Simulation summary

DFT (r2SCAN) predicts that Pt5Mg (Cmmm, #65) has a least unscreened plasma energy over polarisations of 3.82 eV and a lowest plasmon of 21.92 eV.

DFT (r2SCAN) gives RhPt2Ge (Fmmm, #69) a least unscreened plasma energy over polarisations of 2.79 eV, a lowest plasmon of 20.98 eV and a width of hyperbolic range of 0.00 eV.